Simulation summary

## diffusion of chromium in bulk copper
r2SCAN results
remark: this method missed its lab check
migration energy of the Cr–vacancy pair on Cu sites: 0.75 eV